First-principles data

Q: What does DFT-r2SCAN give for F-doped amorphous In-Zn-O (one F_O, In:Zn = 2:1) (+1 charge state, F as fluoride coordinated to three In atoms at 2.19, 2.28 and 2.37 Å) (remark: a learned potential made the glass)?
A: The wavenumber of the highest harmonic normal mode of the defect in a frozen host is 369 cm^-1 and the Bader charge of that F is -0.81 e.

Task: estimate the r2SCAN+rVV10 result for an adsorbed In monomer at a type-B step (triangular microfacet) on Zn(0001).
Answer: nearest-neighbour distance to Zn at the foot of the step 2.88 angstrom, AIM atomic charge at the step's foot 0.24 e and Hirshfeld spin moment, absolute value, at the step's foot 0.00 μ_B

Task: estimate the DFT-HSE06 result for Ga on Mg's site next to Ga on Mg's site in MgO [Fm-3m] (charge +1, spin 1/2, about C2v symmetry, nucleus: Mg with 6 O at 2.05 to 2.13 Å, 4.32 Å from the atom with the most spin, mean of 2 alike) (remark: this charge is never the stable one; the isotropic part lacks core polarization).
Answer: principal value of A(²⁵Mg) with the lowest magnitude -6.57 MHz, ²⁵Mg A-tensor eigenvalue ranked second by absolute value -6.57 MHz and principal value of A(²⁵Mg) with the greatest magnitude -7.47 MHz

Q: What does r2SCAN+rVV10//rev-vdW-DF2 give for the reaction SiH3CH3* → SiH2CH3* + H* on Si-terminated CoSi2(111) precovered with 5.4 CH3 per nm² (1.12 nm² cell) (remark: the same calculation in rev-vdW-DF2 missed its lab check on clean surfaces' barriers; the surface itself rearranges; DFT didn't follow the whole path; it binds differently on the clean surface)?
A: The transition-state energy relative to that on the clean surface, both referenced to the gas phase is 0.35 eV.

Task: estimate the LAK on r2SCAN geometries result for an O atom (bonded to 1 In and 3 Zn; 3.03 Å from the defect) at an O vacancy holding two H (charge 0; as two H on metals; the missing O was bonded to 1 In, 1 Ga and 2 Zn; nearest metals In at 2.1 Å, Zn at 2.1 Å, Zn at 2.1 Å, Ga at 2.5 Å and Zn at 3.4 Å) in a-InGaZnO (In:Ga:Zn = 1:1:2) (remark: such values missed their lab check; a learned potential made the glass).
Answer: NQCC C_Q for ¹⁷O 3.92 MHz

Task: estimate the rev-vdW-DF2 result for adsorbed cyclo[C(CH2CH3)(SiI3)CHCHCHCH] → adsorbed ethylcyclopentadienyl + adsorbed SiI3 on NiSi(010), Ni/Si-terminated, axes b < a < c (remark: this method missed its lab check; the surface itself rearranges).
Answer: activation energy (Ea) relative to the adsorbed reactant state 0.60 eV and ETS − E(gas-phase reactant) -1.58 eV

Q: What does DFT-HSE06 give for interstitial-type O defect near the boundary of non-crystalline Al2O3 on non-crystalline InGaZn4O7 (distance to interface 1 = 0.1 Å, in a-Al2O3, CN(O) = 2 at q = +2, CN(Al) = 2 and CN(Zn) = 3 at q = -2) (remark: one site in one model; includes a wider rearrangement of the stack; the defect moves or rebonds away from this site; not converged with the cell's size; this method missed its lab check)?
A: The (0/-2) charge transition level above the VBM of amorphous InGaZn4O7 is 1.32 eV, the trap depth below the conduction band of amorphous InGaZn4O7, 0/-2 transition is 1.15 eV, the (0/-2) charge transition level above the VBM of amorphous Al2O3 is 1.18 eV and the trap depth below the conduction band of amorphous Al2O3, 0/-2 transition is 4.26 eV.

Task: estimate the PBEsol (partly with r2SCAN force constants) + T-matrix and Boltzmann transport result for the Rh_C defect in 4H-SiC [P63mc] (4H crystal, defect of charge -1, Rh sitting off the k-type C lattice site, carrier-phonon scattering omitted, orientation-averaged) (remark: the same calculation in r2SCAN missed its lab check on dopants that give free carriers; the defect's scattering is probably a little low; from a small supercell, whose images affect the defect strongly).
Answer: lattice thermal conductivity at room temperature for a defect concentration of 1 × 10¹⁷ cm⁻³ 418 W/m·K, lattice component of the thermal conductivity at room temperature with 1 × 10¹⁸ defects per cm³ 379 W/m·K, κph (T = 300 K, n_def = 1 × 10¹⁹ cm⁻³) 276 W/m·K and phonon thermal conductivity at room temperature and a defect density of 1 × 10²⁰ cm⁻³ 133 W/m·K

Q: What does rev-vdW-DF2 give for Al(C2H5)3F* splitting into Al(C2H5)2F* and C2H5* on the (110) facet of D0₂₃-ZrAl3, Al-terminated (remark: this method puts whole depositions too far uphill)?
A: The ΔE of reaction with adsorbates at infinite separation is -0.41 eV.

Task: estimate the PBEsol on rescaled r2SCAN geometries result for a free-standing 0.39 nm thick (111) film of TaC [Fm-3m] (3 atomic layers, both faces Ta-terminated) (remark: this method missed its lab check on elements' work functions).
Answer: work function Φ 4.85 eV

Task: estimate the DD-PBE0 on HSE06 geometries result for the V_O–La_Al complex in alpha-Al2O3 (charge -1, spin 1/2, about C1 symmetry, nucleus: O with 4 Al at 1.85 to 2.08 Å, 2.95 Å from the atom with the most spin).
Answer: ¹⁷O isotropic hyperfine coupling constant -31.9 MHz, uniaxial hyperfine constant b of the oxygen-17 nucleus (A∥ = a + 2b) -3.89 MHz, ¹⁷O nuclear quadrupole coupling e²Qq/h 2.05 MHz and net spin within the atom's Voronoi cell 0.035 electrons

Q: What does rev-vdW-DF2 give for CH3CHCH2 on the mixed aluminum/ruthenium-terminated RuAl (110) surface?
A: The d_min(C–Ru), adsorbate C to surface Ru is 2.17 angstrom, the d_min(C–Al), adsorbate C to surface Al is 2.45 angstrom, the d_min(H–Ru), adsorbate H to surface Ru is 1.99 angstrom, the maximum C–H bond distance in the adsorbate is 1.15 angstrom and the longest carbon-carbon bond length in the adsorbate is 1.51 angstrom.

Q: What does optB88-vdW//rev-vdW-DF2 give for adsorbed SiH4 reacting with adsorbed Cl to give adsorbed SiH3 plus adsorbed HCl on the Si-terminated (10-12) surface of NbSi2 precovered with 9.1 Cl per nm² (in-plane cell area 1.53 nm²) (remark: the same calculation in rev-vdW-DF2 missed its lab check on clean surfaces' barriers; the layer has a lower arrangement that the search missed; the barrier may be too high, as the path starts above the reactants' lowest state; the surface itself rearranges; the layer rearranges into a higher form than its reference, and a lower one may exist; the search may have missed a lower arrangement of the layer; may include a further rebuilding of the surface; it binds differently on the clean surface; the clean surface's value is doubtful)?
A: The transition-state energy relative to that on the clean surface, both referenced to the gas phase is 2.25 eV.

Task: estimate the r2SCAN ΔSCF on r2SCAN+rVV10 geometries result for a Cl atom (bonded to Al, and to Hf of the surface) of intact adsorbed AlCl3 on fluorinated monoclinic HfO2(-111) surface (18.3 F/nm²) (at a coverage of 0.76/nm²) (remark: its lab check passed, but had no case like this; the surface is metastable, as it has a lower form; a bond of the surface opens).
Answer: BE(Cl 2p3/2) relative to E_vac of the surface prior to adsorption (single-line experimental calibration) 206.62 eV

Q: What does DFT-HSE06 give for the Cu_Zn defect in ZnSe (net spin moment: 1 μB for charge 0, 0 μB for charge -1) (remark: such values missed their lab check)?
A: The energy released on relaxing charge state 0 from the equilibrium geometry of charge state -1 to its own is 0.19 eV, the S (q = 0, from the q = -1 geometry) is 12, the energy of the effective phonon mode at charge 0, 1D configuration coordinate for the 0/-1 transition is 13 meV, the energy released on relaxing charge state -1 from the equilibrium geometry of charge state 0 to its own is 0.21 eV, the S (q = -1, from the q = 0 geometry) is 13 and the energy of the effective phonon mode at charge -1, 1D configuration coordinate for the 0/-1 transition is 14 meV.

Q: What does LC-ωPBE-D3(BJ)/SMD//B3LYP-D4 with no outer waters and a literature proton hydration energy give for the aqueous [TiF(OH)(H2O)4]²⁺/⁺ couple (remark: the same calculation in ωB97M-V/SMD missed its lab check; the method's mean absolute error on like measurements is 0.44 V)?
A: The standard reduction potential E° versus the standard hydrogen electrode is 0.60 V.